According to LDA on r2SCAN+rVV10 geometries, a shorted metal-ferroelectric-metal structure of Pca2_1 ZrO2(001) with W(110) as top and bottom electrodes (8 cation planes thick, bcc W strained to fit the film, abrupt single-domain model, polarization counted from cubic fluorite, with 1/2 O removed and 1/2 N added for each outermost cation at its top interface, at the top electrode) (remark: the same calculation in r2SCAN+rVV10 missed its lab check; includes any change in the interface's bonding) has a Δφ_Bn on switching P from pointing toward the electrode to pointing away from it of 0.10 eV. At the PBEsol on r2SCAN+rVV10 geometries level, a zero-bias junction of FE Hf0.5Zr0.5O2(001) (Pca2_1) with N-terminated HfN(111) on both sides (8-cation-layer ordered-alloy film, NaCl-type HfN coherently strained to it, single domain, atomically abrupt interfaces, cubic fluorite as the polarization reference) (remark: the same calculation in r2SCAN+rVV10 missed its lab check; the electrode is strained by up to 5.3%; an electrode reconstructed; sensitive to spin; includes any change in the interface's bonding) shows a Δφ_Bn on switching P from pointing toward the electrode to pointing away from it of 0.64 eV. At the RPBE on r2SCAN+rVV10 geometries level, a zero-bias junction of FE Hf0.5Zr0.5O2(001) (Pca2_1) with Ti-terminated TiN(111) on both sides (8 cation planes thick, ordered alloy, rock-salt TiN strained to fit the film, abrupt single-domain model, polarization counted from cubic fluorite, with 1 O removed for each outermost cation at its top interface, at the top electrode) (remark: the same calculation in r2SCAN+rVV10 missed its lab check; a band edge is near the Fermi level in r2SCAN+rVV10, so carriers may spill into the film; electrons in the film probably pin an interface's barrier; includes any change in the interface's bonding) shows a Δφ_Bn on switching P from pointing toward the electrode to pointing away from it of 0.90 eV. According to r2SCAN+rVV10, a shorted metal-ferroelectric-metal structure of Pca2_1 Hf0.5Zr0.5O2(001) with W(110) as top and bottom electrodes (8 cation planes thick, ordered alloy, bcc W strained to fit the film, single domain, polarization counted from cubic fluorite, with Ga in place of all the outermost cations and 1/2 O removed for each outermost cation at its top interface, at the bottom electrode) (remark: this method missed its lab check; an interface reacted; includes any change in the interface's bonding) has a Δφ_Bn on switching P from pointing toward the electrode to pointing away from it of -0.49 eV and a λ_eff of the electrode/film interface of -0.042 angstrom. At the TASK on r2SCAN+rVV10 geometries level, a zero-bias junction of FE Hf0.5Zr0.5O2(001) (Pca2_1) with Ta-terminated TaN(111) on both sides (8 cation planes thick, ordered alloy, rock-salt TaN strained to fit the film, abrupt single-domain model, polarization counted from cubic fluorite, with 1 O removed for each outermost cation at its top interface, at the top electrode) (remark: the same calculation in r2SCAN+rVV10 missed its lab check; an electrode reconstructed; includes any change in the interface's bonding) shows a Δφ_Bn on switching P from pointing toward the electrode to pointing away from it of 1.26 eV. At the PBEsol on r2SCAN+rVV10 geometries level, a shorted capacitor of polar (Pca21) Hf0.5Zr0.5O2 (001) between Mo(110) electrodes (8 cation planes thick, ordered alloy, bcc Mo strained to fit the film, abrupt single-domain model, polarization counted from cubic fluorite, with Ti in place of the metal of the electrode's first plane at its top interface, at the top electrode) (remark: the same calculation in r2SCAN+rVV10 missed its lab check; a band edge is near the Fermi level in r2SCAN+rVV10, so carriers may spill into the film; electrons in the film probably pin an interface's barrier; includes any change in the interface's bonding) shows a Δφ_Bn on switching P from pointing toward the electrode to pointing away from it of 0.63 eV. According to PBEsol on r2SCAN+rVV10 geometries, an MFM capacitor of tetragonal (P4mm) PbTiO3 (001) with its VN(001) top and bottom electrodes shorted (16 cation planes thick, ending in TiO2 below and PbO above, rock-salt VN strained to fit the film, abrupt single-domain model, at the top electrode) (remark: the same calculation in r2SCAN+rVV10 missed its lab check; the electrode is strained by up to 5.3%; sensitive to spin; carriers spilled into the film in r2SCAN+rVV10, so barriers and fields reflect a pinned band edge, not the interface; electrons in the film probably pin an interface's barrier; sensitive to the k-mesh; includes any change in the interface's bonding) has a Δφ_Bn on switching P from pointing toward the electrode to pointing away from it of -0.05 eV. According to PBEsol with a finer k-mesh on r2SCAN+rVV10 geometries, a shorted capacitor of polar (Pca21) ZrO2 (001) between Mo(110) electrodes (8 cation planes thick, bcc Mo strained to fit the film, abrupt single-domain model, polarization counted from cubic fluorite, with 1/2 O removed and 1/2 N added for each outermost cation at its top interface, at the top electrode) (remark: the same calculation in r2SCAN+rVV10 missed its lab check; includes any change in the interface's bonding) has a Δφ_Bn on switching P from pointing toward the electrode to pointing away from it of 0.55 eV. According to PBEsol with a finer k-mesh on r2SCAN+rVV10 geometries, a shorted metal-ferroelectric-metal structure of Pca2_1 Hf0.5Zr0.5O2(001) with Ir(111) as top and bottom electrodes (single-domain ordered-alloy film of 8 cation layers, abrupt interfaces, fcc-Ir coherently strained to the film, cubic fluorite as the polarization reference) (remark: the same calculation in r2SCAN+rVV10 missed its lab check; the electrode is strained by up to 6.7%; includes any change in the interface's bonding) has a Δφ_Bn on switching P from pointing toward the electrode to pointing away from it of -0.44 eV. At the PBEsol with a finer k-mesh on r2SCAN+rVV10 geometries level, a short-circuited Pt(111)/Hf0.5Zr0.5O2(111)/Pt(111) capacitor with the film in the ferroelectric Pca2_1 phase (6 cation planes thick, ordered alloy, fcc Pt strained to fit the film, abrupt single-domain model, polarization counted from cubic fluorite, with W in place of all the outermost cations and 1 O added for each outermost cation at its top interface, at the top electrode) (remark: the same calculation in r2SCAN+rVV10 missed its lab check; an electrode reconstructed; sensitive to spin; includes any change in the interface's bonding) shows a Δφ_Bn on switching P from pointing toward the electrode to pointing away from it of 0.33 eV. According to LDA on r2SCAN+rVV10 geometries, a short-circuited WN(0001)/Al0.86Sc0.14N(0001)/WN(0001) capacitor with a wurtzite film and W-terminated electrodes (monodomain layer 8 cation planes thick, lower-fraction cation ordered into zigzag chains, abrupt junctions, WN (NiAs prototype) strained to be commensurate with the layer) (remark: the same calculation in r2SCAN+rVV10 missed its lab check; includes any change in the interface's bonding) has a Δφ_Bn on switching P from pointing toward the electrode to pointing away from it of -0.69 eV. According to LDA on r2SCAN+rVV10 geometries, a polar o-phase (Pca21) HfO2 (001) layer between two grounded Si-terminated WSi2 (001) contacts (8 cation planes thick, tetragonal WSi2 strained to fit the film, abrupt single-domain model, polarization counted from cubic fluorite) (remark: the same calculation in r2SCAN+rVV10 missed its lab check; includes any change in the interface's bonding) has a Δφ_Bn on switching P from pointing toward the electrode to pointing away from it of -0.91 eV.